DFT results

[r²SCAN] N vacancy near the interface of Si₃N₄ on polar GaN surfaces, 5.5 Å deep in a-Si₃N₄ on Ga-face GaN (0001), interface 1, 3 Si neighbours (remark: one site in one model; includes a wider rearrangement of the stack; the defect moves or rebonds away from this site; not converged with the cell's size; the same calculation in HSE06 missed its lab check): effective Hubbard correlation energy U of the defect at charge 0 = -1.16 eV
[HSE06 (relaxed in HSE06)] substitutional N at the O site in a-InGaZnO with In:Ga:Zn = 1:3:2, O site, d(Ga–O) = 1.85, 1.87, 1.89 Å in the defect-free cell (remark: a learned potential made the glass; not checked against measurements, and a related check on crystals missed; one site in one model): defect correlation energy U_eff = -0.05 eV
[r²SCAN] N-for-O substitution in amorphous Ga-Zn oxide with 1 Ga to every 2 Zn, O site, d(O–Zn) = 1.90, 1.92, 1.95, 2.04 Å in the pristine structure (remark: a learned potential made the glass; not checked against measurements, and a related check on crystals missed; a single hole may be bound too weakly; one site in one model): defect correlation energy U_eff = 0.71 eV
[r²SCAN] interstitial H near the interface of amorphous Al2O3 on amorphous InGa3Zn2O8, 2.4 Å into the amorphous Al2O3 from interface 2, bonded to 1 O at charge +1, bonded to 2 Al at charge -1 (remark: one site in one model; the same calculation in HSE06 missed its lab check): effective Hubbard correlation energy U of the defect at charge 0 = -3.16 eV
[HISS] silicon vacancy (V_Si) in the vicinity of the Si(110)-SiO₂ interface, 2.9 Å deep on the Si side of interface 1, 4 Si bonds at the site (remark: one site in one model; a nearby site is lower; a lower state of another sort isn't counted; the same calculation in HSE06 missed its lab check): effective Hubbard correlation energy U of the defect at charge 0 = 0.78 eV, effective Hubbard correlation energy U of the defect at charge -1 = 0.49 eV
[HSE] Si dangling bond back-bonded to two Si and one O near the interface of the ZrO₂/SiO₂/Si(001) stack, 0.5 Å into the silicon from its lower (001) interface with SiO₂ (interface 4) (remark: one site in one model; this method failed its lab check): effective Hubbard correlation energy U of the defect at charge 0 = 0.84 eV
[DD-PBE0] interstitial O in amorphous In-Ga-O with an In/Ga atomic ratio of 1/2, site of a peroxide dumbbell at defect charge 0, one O lying 1.83 Å from Ga and 2.26 Å from In, its partner 2.14 and 2.45 Å from two In atoms (remark: a learned potential made the glass; not checked against measurements, and a related check on crystals missed; a single hole may be bound too weakly; one site in one model; includes a lasting rearrangement of the glass): defect correlation energy U_eff = -0.68 eV
[DD-PBE0] N on O's site in amorphous In-Ga-Zn oxide (In:Ga:Zn = 3:1:2), at an O site originally bonded to Zn at 1.94 Å, Ga at 1.95 Å, Zn at 2.06 Å, In at 2.24 Å (remark: a learned potential made the glass; not checked against measurements, and a related check on crystals missed; a single hole may be bound too weakly; one site in one model; may include the glass's own relaxation): defect correlation energy U_eff = -1.04 eV
[HSE] an O vacancy near the interface of monoclinic ZrO2(001) on amorphous SiO2, 1.5 Å into the monoclinic ZrO2 from interface 1, at a site bonded to 3 Zr (remark: one site in one model; includes a wider rearrangement of the stack; this method missed its lab check): effective Hubbard correlation energy U of the defect at charge +1 = 0.48 eV
[TASK] near-interface Si vacancy in SiO₂/Si₀.₇₅Ge₀.₂₅(001) with the Si₀.₇₅Ge₀.₂₅ strained to match Si, interface 2, 2.0 Å into Si₀.₇₅Ge₀.₂₅, 4×Si coordination (remark: one site in one model; the defect moves or rebonds away from this site; includes a wider rearrangement of the stack; not converged with the cell's size; the same calculation in HSE06 missed its lab check): effective Hubbard correlation energy U of the defect at charge -1 = 0.15 eV
[r²SCAN] an O vacancy near the interface of amorphous Al2O3 on amorphous InGaZnO4, 1.4 Å into the amorphous Al2O3 from interface 2, at a site bonded to 3 Al (remark: one site in one model; a nearby site is lower; a lower state of another sort isn't counted; not converged with the cell's size; a lower structure may be missing; the same calculation in HSE06 missed its lab check): effective Hubbard correlation energy U of the defect at charge +1 = -1.80 eV
[HSE06 (relaxed in HSE06)] an interstitial O2 molecule in amorphous In-Ga-Zn oxide (In:Ga:Zn = 1:3:6), mean over sites beside voids (remark: a learned potential made the glass; not checked against measurements, and a related check on crystals missed): defect correlation energy U_eff = 0.05 eV
[HISS] an O vacancy near the interface of amorphous La2O3 on amorphous HfO2, 3.5 Å into the amorphous La2O3 from interface 2, at a site bonded to 4 La (remark: one site in one model; a nearby site is lower; a lower state of another sort isn't counted; includes a wider rearrangement of the stack; not converged with the cell's size; a lower structure may be missing; the same calculation in HSE06 missed its lab check): effective Hubbard correlation energy U of the defect at charge +1 = 0.02 eV
[r²SCAN] Si_2O≡Si dangling bond near the Si(001)/Al₂O₃ interface, d = 0.6 Å into Si, interface 1: upper Si(001)/Al₂O₃ (remark: one site in one model; the same calculation in HSE06 failed its lab check): effective Hubbard correlation energy U of the defect at charge 0 = 0.33 eV
[DD-PBE0] interstitial O in amorphous Ga-Zn-O with an Ga/Zn atomic ratio of 1/5, site that at defect charge 0 hosts a peroxo group, with two O–Zn bonds of 1.99 and 2.02 Å from one O and two of 2.05 and 2.12 Å from the other (remark: a learned potential made the glass; not checked against measurements, and a related check on crystals missed; a single hole may be bound too weakly; one site in one model): defect correlation energy U_eff = -0.08 eV
[HSE06 (relaxed in HSE06)] self-trapped hole center in the peroxide configuration (q = +2) in a-InGaZnO₄ (quench rate 3 K ps⁻¹), on atoms within a few Å of an O site at the top of the valence band, originally bonded to Ga at 1.86 Å, Zn at 2.01 Å, Ga at 2.08 Å, Zn at 2.16 Å (remark: a learned potential made the glass; not checked against measurements, and a related check on crystals missed; one site in one model; includes a lasting rearrangement of the glass): defect correlation energy U_eff = -0.31 eV